r2SCAN gives Ni1 Pt7 (Fm-3m) (-1% equibiaxial strain in (001)) a density of states within about 0.2 eV of the Fermi level of 1.381 states/eV per atom, a spin polarisation near the Fermi level of -31.61 %, a largest spin moment on one atom of 1.132 μB, an energy relative to the unstrained cell of 2.852 meV/atom and a mean in-plane stress, positive in tension of -3.064 GPa. PBEsol predicts that Fe1 Rh2 Ti3 (P4/mmm) (remark: doubtful) has a density of states within about 0.2 eV of the Fermi level of 0.899 states/eV per atom. r²SCAN+SOC gives Nb5 Sn2 V1 (P-4m2) a density of states within about 0.2 eV of the Fermi level of 1.438 states/eV per atom. PBEsol predicts that Nb3Mo3SnGe (R3) has a density of states within about 0.2 eV of the Fermi level of 0.403 states/eV per atom. HSE06 predicts that Ga1 La1 Pd2 (R-3m) has a density of states within about 0.2 eV of the Fermi level of 0.507 states/eV per atom, a mean Fermi velocity of 6.733 10⁵ m/s, a shear modulus (Hill average) of 30.28 GPa, a Young's modulus (Hill average) of 81.51 GPa, an elastic constant C11 of 149.1 GPa and an elastic constant C12 of 75.28 GPa. BEEF-vdW gives Ag2 Ti1 (P6/mmm) a density of states within about 0.2 eV of the Fermi level of 0.974 states/eV per atom, a mean Fermi velocity of 3.380 10⁵ m/s, a shear modulus (Hill average) of 32.17 GPa, a Young's modulus (Hill average) of 86.84 GPa, an elastic constant C11 of 158.7 GPa and an elastic constant C12 of 89.66 GPa. optB88-vdW gives Mg4IrPdIn2 (P-6m2) a density of states within about 0.2 eV of the Fermi level of 0.506 states/eV per atom. TPSS gives RhPt5 (Cmmm) (+3% biaxial strain in the (010) plane, other dimensions held) a density of states within about 0.2 eV of the Fermi level of 2.022 states/eV per atom. HSE06 gives Al1 Cu1 Ni1 Pt1 (Pmmm) (lattice parameters set to AgPtCuAl values) a density of states within about 0.2 eV of the Fermi level of 0.294 states/eV per atom, a spin polarisation near the Fermi level of -4.39 % and a largest spin moment on one atom of 0.927 μB. rVV10 gives Pt2 S3 Se3 Ti1 (P3m1) a density of states within about 0.2 eV of the Fermi level of 0.179 states/eV per atom, a shear modulus (Hill average) of 25.84 GPa, a Young's modulus (Hill average) of 64.90 GPa, an elastic constant C11 of 139.8 GPa, an elastic constant C12 of 43.44 GPa and an elastic constant C13 of 25.14 GPa. LDA gives Mg1 Pt2 (P-62m) a density of states within about 0.2 eV of the Fermi level of 0.431 states/eV per atom. HSE06 predicts that In3 Rh2 (P-3m1) (uniaxial [0001] strain of -1.6%) has a density of states within about 0.2 eV of the Fermi level of 0.533 states/eV per atom, an energy relative to the unstrained cell of 3.110 meV/atom and a uniaxial stress, positive in tension of -3.076 GPa. MS-PBEl gives Cu1 Sb1 Sn1 (Pmn21) a density of states within about 0.2 eV of the Fermi level of 0.396 states/eV per atom. r2SCAN predicts that SnHg4Se2Te3 (R3m) has a density of states within about 0.2 eV of the Fermi level of 0.291 states/eV per atom. LDA predicts that Ni2Ge (dinickel germanide) (P63/mmc) ((0001) biaxial strain, ε_∥ = +2%, ε_⊥ = 0) has a density of states within about 0.2 eV of the Fermi level of 0.605 states/eV per atom, an energy relative to the unstrained cell of 14.55 meV/atom and a mean in-plane stress, positive in tension of 10.09 GPa. optPBE-vdW predicts that RbIn2 (Imma) has a density of states within about 0.2 eV of the Fermi level of 0.703 states/eV per atom. r2SCAN predicts that gamma-TiAl (P4/mmm) (-3% uniaxial strain along [001]) has a density of states within about 0.2 eV of the Fermi level of 0.818 states/eV per atom, a mean Fermi velocity of 4.011 10⁵ m/s, an energy relative to the unstrained cell of 5.369 meV/atom and a uniaxial stress, positive in tension of -3.338 GPa. optB88-vdW predicts that Lu2 N2 Zr1 (R-3m) has a density of states within about 0.2 eV of the Fermi level of 0.473 states/eV per atom. LAK predicts that Cr1 Hf4 W1 (P4/mmm) has a density of states within about 0.2 eV of the Fermi level of 1.141 states/eV per atom, a spin polarisation near the Fermi level of 11.30 % and a largest spin moment on one atom of 3.191 μB. r2SCAN predicts that Ga1 Mn2 Ti1 (Fm-3m) ((001) biaxial strain, ε_∥ = +2.4%, ε_⊥ = 0) (remark: doubtful) has a density of states within about 0.2 eV of the Fermi level of 0.702 states/eV per atom, a mean Fermi velocity of 4.177 10⁵ m/s, a spin polarisation near the Fermi level of -32.42 %, a largest spin moment on one atom of 3.429 μB, an energy relative to the unstrained cell of 9.704 meV/atom and a mean in-plane stress, positive in tension of 4.269 GPa. AM05 gives Nb3 Ta4 (P6/mmm) (-3.6% equibiaxial strain in (0001)) a density of states within about 0.2 eV of the Fermi level of 0.802 states/eV per atom, an energy relative to the unstrained cell of 58.57 meV/atom and a mean in-plane stress, positive in tension of -16.01 GPa. r2SCAN predicts that ZrWCoSi2 (I-4m2) (+3% biaxial strain in the (110) plane) has a density of states within about 0.2 eV of the Fermi level of 0.584 states/eV per atom, a spin polarisation near the Fermi level of -14.55 %, a largest spin moment on one atom of 1.694 μB, an energy relative to the unstrained cell of 30.04 meV/atom and a mean in-plane stress, positive in tension of 10.08 GPa. HSE06 gives NiPtB2 (I-4m2) (at 4.5 GPa) a density of states within about 0.2 eV of the Fermi level of 0.101 states/eV per atom. r2SCAN predicts that Ag1 In5 Y1 (P4/mmm) has a density of states within about 0.2 eV of the Fermi level of 0.408 states/eV per atom. LAK predicts that Al2 Ru1 Ti1 (P-6m2) has a density of states within about 0.2 eV of the Fermi level of 0.518 states/eV per atom and a mean Fermi velocity of 3.618 10⁵ m/s. TM gives Al3 Ca3 Cd2 Zn1 (P-62m) a density of states within about 0.2 eV of the Fermi level of 0.400 states/eV per atom. WC gives orthorhombic Cu2GeSe3 (Imm2) (+1% biaxial strain in the (010) plane) a density of states within about 0.2 eV of the Fermi level of 0.176 states/eV per atom. r2SCAN predicts that LuC8 (P6/mmm) has a density of states within about 0.2 eV of the Fermi level of 0.177 states/eV per atom. PBEsol gives Au1 In2 Sb1 Sn2 (R-3m) a density of states within about 0.2 eV of the Fermi level of 0.398 states/eV per atom, a Drude plasma energy (mean over directions) of 7.632 eV, a Drude plasma energy (in the basal plane) of 8.039 eV, a Drude plasma energy (along c) of 6.744 eV, a resistivity times mean free path, ρλ (mean over directions) of 9.844 10⁻¹⁶ Ω m² and a resistivity times mean free path, ρλ (in the basal plane) of 9.275 10⁻¹⁶ Ω m². r²SCAN+rVV10 gives CaZnGa2 (Cmcm) a density of states within about 0.2 eV of the Fermi level of 0.326 states/eV per atom. LDA gives Al1 Cu1 Ni1 Zr1 (F-43m) a density of states within about 0.2 eV of the Fermi level of 0.425 states/eV per atom and a mean Fermi velocity of 3.840 10⁵ m/s. LDA gives Al1 Nb6 Pt1 (Pm-3) a density of states within about 0.2 eV of the Fermi level of 1.452 states/eV per atom.